First-principles data

compound  symmetry  system  method  result
GaAlO3  R-3  (10-11) surface, 8.1 Å film  HSE06@PBE  E_vac − E_CBM 4.25 eV
InBPAs  P3m1  Sn substituting for As, 1 in 9  MS2  near-Fermi-level density of states (DOS, window half-width ≈ 0.4 eV) 0.093 states/eV per atom
NbSeTe  P3m1  neutral Se interstitial, 36-atom cell, from the pure elements  PBE+D3(BJ)  defect formation energy 1.15 eV
trigonal Ti2NbCAs2  P3m1  substitutional Bi on the Ti site (Bi_{Ti}) (6-fold site), 1 in 8  DFT-PBEsol  length of lattice vector a 3.265 Å; unit cell dimension c 9.882 Å; average distance from the dopant site to its 6 nearest neighbors 2.883 Å; relative change in mean atomic volume 4.028 %